First-principles data

bare alpha-Al₂O₃ (0001), surface Al atom (bonded to 3 O, and to C of the adsorbate; 0.6 Å above the adsorbate-free surface's top heavy atom) beside reacted GaEt3 (split into C4H10Ga (on Al and O) and C2H5 (on Al)), coverage 0.73 per nm² by r2SCAN ΔSCF on r2SCAN+rVV10 geometries (remark: its lab check passed, but had no case like this; its calibration, in a metal, may not carry over; other products may be lower) → aluminum 2p3/2 ionisation energy referred to the adsorbate-free surface's vacuum level after calibration against a single measured line 77.63 eV